Compound & Case & Functional & Remark & Result \\
\hline
bare Co(0001) & C atom (in C2H5; bonded to 3 H and C) of the adsorbed product of the step ZnEt* → Zn* + Et* (earlier: ZnEt2 dissociates at its bond to Et), coverage 1.19 per nm² & r2SCAN+rVV10 & the product may have lower forms & smallest bond length d(C–H) 1.09 Å; d_max(C–H) 1.10 Å; bonded C–C distance 1.54 Å; perpendicular height above the outermost heavy atom of the adsorbate-free substrate 2.8 Å \\
hydroxylated (001) surface of anatase TiO2 with 4.7 terminal OH groups per nm² & C atom (bonded to 3 H and In; one of 3 alike) of intact adsorbed InMe3, 0.78 nm⁻² coverage & r2SCAN+rVV10 & the real surface's full reconstruction is left out & smallest bond length d(C–H) 1.09 Å; d_max(C–H) 1.10 Å; bond distance R(C–In) 2.19 Å; perpendicular height above the outermost heavy atom of the adsorbate-free substrate 2.7 Å \\
(2×2)-O_hcp/Ru(0001) at θ_O = 0.25 & C atom (bonded to 2 H, N and C) of intact adsorbed (3-aminopropyl)triethoxysilane, 0.57 nm⁻² coverage & r2SCAN+rVV10 & - & smallest bond length d(C–H) 1.09 Å; d_max(C–H) 1.10 Å; bond distance R(C–N) 1.49 Å; bonded C–C distance 1.52 Å; perpendicular height above the outermost heavy atom of the adsorbate-free substrate 2.1 Å \\
bare Mo(110) & C atom (bonded to 3 H and Pt) of intact adsorbed Pt(MeCp)Me3, coverage 0.89 per nm² & r2SCAN+rVV10 & partly dissociated, with a bond stretched by over 18% & smallest bond length d(C–H) 1.09 Å; d_max(C–H) 1.10 Å; perpendicular height above the outermost heavy atom of the adsorbate-free substrate 3.0 Å \\